Simulation summary

DFT-PBEsol run on hexagonal scandium monotelluride (No. 194), ε_[0001] = +2%, uniaxial (remark: doubtful: the average over energy may be far from the value at the Fermi level itself, and can even change the other way) finished: average DOS within approximately ±0.2 eV of the Fermi level = 0.582 states/eV per atom